formula; symmetry; case; expt.; functional; remark; result
As1 Ga7 P6; R3; gallium-site tin (Sn_Ga) (site 3 of 3), 1/14 substitution; -; PET-OMAD-S (machine-learned potential); -; substitution energy 0.82 eV
Pd8 Pt2 Sn1; C2/m; (001) face, t_film = 5.9 Å; -; optB88-vdW; -; work function 5.07 eV
Al5 Pd1 Y1; P4/mmm; neutral palladium vacancy (V_Pd), 28-atom supercell, referenced to the pure elements; -; mBEEF; doubtful: it includes the strain energy of another functional's geometry; defect formation energy 3.43 eV
Mg3Y2; P4/mmm; (110) surface, 7.9 Å film; -; r2SCAN+D3(BJ)-ATM; -; work function 3.66 eV
Cu2 Pt2 Y1; I4/mmm; (100) face, t_film = 5.6 Å; -; HSE12s; doubtful: it includes the strain energy of another functional's geometry; surface energy 1.56 J/m2
Pb1 Te2 Zn1; P3m1; 2D form, 1L; -; PBEsol; -; mean electron mass 0.11 m_e
Al1 As1 Ga1 Sb1; Cm; gallium-site magnesium (Mg_Ga) (site 1 of 3), 1/9 substitution; -; HSE06; -; calculated gap between filled and empty levels 0.000 eV
Mg3 Pt2 Rh1; P-3m1; -; -; LDA; doubtful: it includes the strain energy of another functional's geometry; energy of formation -0.75 eV/atom
C2 Cr1 Nb2 W1; P4mm; (110) face, t_film = 11.1 Å; -; HISS; -; work function 4.54 eV
Na9 Ta2 Te12 V1; P3m1; -; -; HSE06; -; energy of formation -0.71 eV/atom
Nb1 Pt1 Se2 Te2; -; 2D form; -; r2SCAN; doubtful; work function 4.49 eV
double perovskite La2ZnPtO6; -; (010) face, t_film = 8.6 Å; -; PBEsol; -; surface energy 1.41 J/m2
Ca2 Pd1 Sr1 Y1; P2/m; palladium-site nickel (Ni_Pd), 1/6 substitution; -; PBEsol; -; density of states within about 0.4 eV of the Fermi level 0.870 states/eV per atom
As2 Ba1 Cu1 Mg1; I-4m2; neutral copper vacancy (V_Cu), 25 atoms per supercell; -; PBEsol; -; density of states within about 0.4 eV of the Fermi level 0.484 states/eV per atom
Ni2 Si2 Zr1; I4/mmm; zirconium-site scandium (Sc_Zr), 1/5 substitution; -; HSE06; -; density of states within about 0.4 eV of the Fermi level 0.390 states/eV per atom
indium(III) arsenide; -; indium-site rhenium (Re_In), 1/16 substitution; -; LDA; -; calculated gap between filled and empty levels 0.000 eV
Cu2 S1 Se2 Sn1; Cmc21; -; -; PBEsol; -; bulk modulus 68 GPa
strontium oxyorthosilicate; P4/ncc; oxygen-site germanium (Ge_O) (4-fold site), 1/20 substitution; -; HSE06; -; substitution energy 8.26 eV
As1 B4 P3; P3m1; -; -; HSE06; -; energy of formation -0.37 eV/atom
Ba1 Ge3 Sr1; Cmcm; -; -; rev-vdW-DF2; doubtful: it includes the strain energy of another functional's geometry; energy of formation -0.58 eV/atom
Br3 Fe1 Tl1; Pnma; (001) face, t_film = 22.6 Å; -; r2SCAN+rVV10; doubtful: it includes the strain energy of another functional's geometry; surface energy 0.22 J/m2
K2CaSn2S4; C2/m; -; -; r2SCAN; -; volume 30.9 Å³/atom
F6 Rh1 Sr1; R-3m; neutral interstitial hydrogen atom (H_i), 24 atoms per supercell; -; PBEsol+DMFT; -; "largest lasting moment of a d shell in the paramagnet 0.923 μB; largest instantaneous moment of a d shell 1.337 μB"
Al3 Ga3 N5 P1; P1; -; -; LAK; -; median energy of the optical transitions 7.805 eV
Ga1 In2 P3; P21; indium-site lead (Pb_In) (site 2 of 2), 1/8 substitution; -; PET-MAD-S 1.6 (machine-learned potential); -; substitution energy 1.39 eV
Pt3Cu4; R3m; (11-20) surface, 6.7 Å film; -; HISS; -; calculated band gap 0.00 eV
Cd2 O1 Se1; Cmc21; (110) face, t_film = 3.6 Å; -; HSE06; -; ionization energy 6.49 eV
Ga1 In5 Mg4; P-1; neutral indium vacancy (V_In) (next to 1 Ga, 4 In and 7 Mg), 30-atom supercell, referenced to the pure elements; -; rMS-RPBEl; doubtful: it includes the strain energy of another functional's geometry; defect formation energy 0.69 eV
Al2 B2 Ca1 O7; R32; aluminum-site zinc (Zn_Al), 1/8 substitution; -; vdW-DF-cx; -; "net spin moment of the cell 1 μB; largest spin moment on one atom 0.416 μB"
Bi1 In1 O4; Cmmm; -; -; r2SCAN; -; "lattice constant a 6.806 Å; lattice constant b 7.062 Å; lattice constant c 3.355 Å; density 7.987 g/cm³; mean distance to the nearest neighbour 2.107 Å; mean distance from Bi to its 6 nearest neighbours 2.122 Å"
Al5 Ir4 Pt1; P4/mmm; (110) face, t_film = 4.1 Å; -; HSE06; -; density of states within about 0.2 eV of the Fermi level 0.379 states/eV per atom
baddeleyite titania; -; -; TiO2 (tetragonal): band gap = 3.05 eV; SCAN; -; calculated band gap 2.62 eV